First-principles data

the reactant complex of the gas-phase abstraction Pt(MeCp)(CH3)3 + NH2 → Pt(cyclo[C(CH2)CHCHCHCH])(CH3)3 + NH3 (doublet) was studied in PW6B95-D3(BJ)//ωB97X-D3(BJ) (remark: not checked against measurements), where its H − H(separated reactants) at 298 K equals -11.2 kJ/mol.

the gas-phase ScCl3···Zn(C2H5)2 adduct formed prior to ligand exchange to Sc(C2H5)Cl2 and Zn(C2H5)Cl (singlet) was studied in PW6B95-D3(BJ)//ωB97X-D3(BJ) (remark: not checked against measurements), where its H − H(separated reactants) at 298 K equals -124.9 kJ/mol.

Within r2SCAN-D4//ωB97X-D3(BJ), an intermediate of the gas-phase abstraction MoO2I2 + SiH3 → MoO2I + SiH3I (doublet, with both the old and the new bonds, off the path) (remark: not checked against measurements) is found to have a H − H(separated reactants) at 298 K of -64.3 kJ/mol.

the product-side complex on the gas-phase silylation pathway from InF3 + Si2H6 to In(SiH3)F2 + SiH3F (singlet) was studied in r2SCAN-D4//ωB97X-D3(BJ) (remark: not checked against measurements), where its H − H(separated reactants) at 298 K equals -191.5 kJ/mol.

the reactant complex of the gas-phase reaction HfCpCl3 + B(OH)(OSiH3)2 → Hf(OB(OSiH3)2)CpCl2 + HCl (singlet; second reactant: a molecular model of boron's hydroxyl; surface modeled: silica) was studied in PBE0-D3(BJ)//ωB97X-D3(BJ) (remark: not checked against measurements), where its H − H(separated reactants) at 298 K equals -32.5 kJ/mol.

the reactant complex (RC) of the protolysis MoOCl4(g) + N2H4(g) → MoO(NH2NH)Cl3(g) + HCl(g) (singlet) was studied in ωB97M-V//ωB97X-D3(BJ) (remark: not checked against measurements), where its H − H(separated reactants) at 298 K equals -92.3 kJ/mol.

Within PBE0-D3(BJ)//ωB97X-D3(BJ), the gas-phase Pt(CH2CHCH2)2···AlCl3 adduct formed prior to ligand exchange to Pt(CH2CHCH2)Cl and Al(CH2CHCH2)Cl2 (singlet) (remark: not checked against measurements) is found to have a H − H(separated reactants) at 298 K of -99.8 kJ/mol.

the TaH(CH3)2Cl2···AlH2(CH3) product complex formed by gas-phase ligand exchange between Ta(CH3)3Cl2 and AlH3 (singlet) was studied in ωB97M-V//ωB97X-D3(BJ) (remark: not checked against measurements), where its H − H(separated reactants) at 298 K equals -113.4 kJ/mol.

the TaF4I···AlFI2 product complex formed by gas-phase ligand exchange between TaF5 and AlI3 (singlet) was studied in PW6B95-D3(BJ)//ωB97X-D3(BJ) (remark: not checked against measurements), where its H − H(separated reactants) at 298 K equals -123.8 kJ/mol.

Within ωB97M-V//ωB97X-D3(BJ), the post-abstraction complex for TaF5 + SiH3 → TaF4 + SiH3F (gas phase) (doublet) (remark: not checked against measurements; strong spin-orbit coupling is left out) is found to have a H − H(separated reactants) at 298 K of -88.9 kJ/mol.

Within PW6B95-D3(BJ)//ωB97X-D3(BJ), the product adduct of SiCl2(NH2)(CH2CH2CH3) and SiCl(OSiH3)3 resulting from the gas-phase reaction between SiCl3(CH2CH2CH3) and Si(NH2)(OSiH3)3 (singlet; second reactant: a molecular model of an amino group on oxide; surface modeled: silicon oxynitride) (remark: not checked against measurements) is found to have a H − H(separated reactants) at 298 K of -33.0 kJ/mol.

the reactant complex of the gas-phase abstraction Ir(acac)(cod) + H → Ir(cyclo[CH2CH2CHCHCH2CHCHCH])(acac) + H2 (doublet; acac: acetylacetonate, cod: 1,5-cyclooctadiene) was studied in ωB97M-V//ωB97X-D3(BJ) (remark: not checked against measurements), where its H − H(separated reactants) at 298 K equals -130.1 kJ/mol.

the reactant complex of the gas-phase ligand exchange NiCp2 + Al(CH3)3 → Ni(CH3)Cp + Al(CH3)2Cp (triplet) was studied in PW6B95-D3(BJ)//ωB97X-D3(BJ) (remark: not checked against measurements), where its H − H(separated reactants) at 298 K equals -21.6 kJ/mol.

the reactant complex of the gas-phase reaction HfCl4 + cyclo[NHSiH2NHSiH2] → Hf(cyclo[NSiH2NHSiH2])Cl3 + HCl (singlet; second reactant: a molecular model of a silazane ring of two Si; surface modeled: silicon nitride) was studied in PW6B95-D3(BJ)//ωB97X-D3(BJ) (remark: not checked against measurements; a structure keeps a stray imaginary mode), where its H − H(separated reactants) at 298 K equals -87.3 kJ/mol.

the reactant complex of the gas-phase ligand exchange MoO2Br2 + AlH3 → MoH(O)2Br + AlH2Br (singlet) was studied in PBE0-D3(BJ)//ωB97X-D3(BJ) (remark: not checked against measurements), where its H − H(separated reactants) at 298 K equals -83.1 kJ/mol.

a ligand-exchange intermediate for HfF4(g) + BH3(g) → HfHF3(g) + BH2F(g) (singlet, with both the old and the new bonds) was studied in ωB97M-V//ωB97X-D3(BJ) (remark: not checked against measurements), where its H − H(separated reactants) at 298 K equals -66.2 kJ/mol.

Within ωB97M-V//ωB97X-D3(BJ), the reactant complex (RC) of the protolysis MoO2Cl2(g) + CH3OH(g) → MoO2(CH3O)Cl(g) + HCl(g) (singlet) (remark: not checked against measurements) is found to have a H − H(separated reactants) at 298 K of -47.8 kJ/mol.

Within r2SCAN-D4//ωB97X-D3(BJ) (ωB97X-V for some structures), the reactant complex of the gas-phase oxidative addition Ru(cymene) + HI → RuH(cymene)I (triplet; cymene: p-cymene) (remark: not checked against measurements) is found to have a H − H(separated reactants) at 298 K of -93.2 kJ/mol.

the product complex of the gas-phase silylation Ru(Me-amd)2(CO)2 + Si2H6 → Ru(Me-amd)(SiH3)(CO)2 + SiH3N(C(CH3)(NCH3))(CH3) (singlet; Me-amd: N,N'-dimethylacetamidinate) was studied in PW6B95-D3(BJ)//ωB97X-D3(BJ) (remark: not checked against measurements), where its H − H(separated reactants) at 298 K equals -106.7 kJ/mol.

Within PBE0-D3(BJ)//ωB97X-D3(BJ), the reactant complex in the gas-phase reaction of HF with Si(O)(OSiH3)2 to give SiF(OH)(OSiH3)2 (singlet; second reactant: a molecular model of a silanone, which is an Si=O; surface modeled: silica) (remark: not checked against measurements) is found to have a H − H(separated reactants) at 298 K of -57.9 kJ/mol.

Within PW6B95-D3(BJ)//ωB97X-D3(BJ) (ωB97X-V for some structures), a ligand-exchange intermediate for MoOF4(g) + Al(CH3)3(g) → MoO(CH3)F3(g) + Al(CH3)2F(g) (singlet, with both the old and the new bonds) (remark: not checked against measurements) is found to have a H − H(separated reactants) at 298 K of -71.4 kJ/mol.

Within r2SCAN-D4//ωB97X-D3(BJ), the AlH(CH3)Cl···BH2CH3 product complex formed by gas-phase ligand exchange between Al(CH3)2Cl and BH3 (singlet) (remark: not checked against measurements) is found to have a H − H(separated reactants) at 298 K of -156.5 kJ/mol.

the reactant complex (RC) of the protolysis TiBr4(g) + H2O2(g) → Ti(OOH)Br3(g) + HBr(g) (singlet) was studied in r2SCAN-D4//ωB97X-D3(BJ) (remark: not checked against measurements), where its H − H(separated reactants) at 298 K equals -34.5 kJ/mol.

an intermediate of the gas-phase ligand exchange Cu(acac)2 + AlH(CH3)2 → CuH(acac) + Al(acac)(CH3)2 (doublet, with both the old and the new bonds; acac: acetylacetonate) was studied in PW6B95-D3(BJ)//ωB97X-D3(BJ) (remark: not checked against measurements), where its H − H(separated reactants) at 298 K equals -127.3 kJ/mol.

Within PBE0-D3(BJ)//ωB97X-D3(BJ), the reactant complex of the gas-phase protolysis Cu(iPr-amd) + HI → CuI + HiPr-amd (singlet; HiPr-amd: N,N'-diisopropylacetamidine, iPr-amd: N,N'-diisopropylacetamidinate) (remark: not checked against measurements) is found to have a H − H(separated reactants) at 298 K of -110.2 kJ/mol.

a ligand-exchange intermediate for AlH(CH3)2(g) + AlI3(g) → Al(CH3)2I(g) + AlHI2(g) (singlet, with both the old and the new bonds) was studied in PBE0-D3(BJ)//ωB97X-D3(BJ) (remark: not checked against measurements), where its H − H(separated reactants) at 298 K equals -146.4 kJ/mol.

the reactant complex of the gas-phase abstraction Cu(iPr-amd) + OH → Cu(CH3CH(CH3)NC(CH2)NCH(CH3)CH3) + H2O (doublet; iPr-amd: N,N'-diisopropylacetamidinate) was studied in ωB97M-V//ωB97X-D3(BJ) (remark: not checked against measurements), where its H − H(separated reactants) at 298 K equals -281.1 kJ/mol.

the reactant complex of the gas-phase abstraction Ru(chd)(CO)3 + Cl → Ru(cyclo[CH2CHCHCHCHCH])(CO)3 + HCl (doublet; chd: 1,3-cyclohexadiene) was studied in ωB97M-V//ωB97X-D3(BJ) (remark: not checked against measurements), where its H − H(separated reactants) at 298 K equals -143.7 kJ/mol.

the Nb(CH3)4Cl···Al(CH3)2Cl product complex formed by gas-phase ligand exchange between Nb(CH3)3Cl2 and Al(CH3)3 (singlet) was studied in PW6B95-D3(BJ)//ωB97X-D3(BJ) (remark: not checked against measurements), where its H − H(separated reactants) at 298 K equals -70.9 kJ/mol.

Within PBE0-D3(BJ)//ωB97X-D3(BJ), the product complex of the gas-phase ligand exchange Co(acac)2 + AlH3 → CoH(acac) + AlH2(acac) (quartet; acac: acetylacetonate) (remark: not checked against measurements) is found to have a H − H(separated reactants) at 298 K of -151.9 kJ/mol.

the reactant complex of the gas-phase protolysis Rh(acac)3 + HCl → Rh(acac)2Cl + Hacac (singlet; Hacac: acetylacetone (enol), acac: acetylacetonate) was studied in PBE0-D3(BJ)//ωB97X-D3(BJ) (remark: not checked against measurements), where its H − H(separated reactants) at 298 K equals -37.3 kJ/mol.

a reaction intermediate (Al(CH3)2Cl + SiH2 → Al(SiH2Cl)(CH3)2, insertion, gas phase) (singlet, with both the old and the new bonds) was studied in ωB97M-V//ωB97X-D3(BJ) (remark: not checked against measurements), where its H − H(separated reactants) at 298 K equals -136.2 kJ/mol.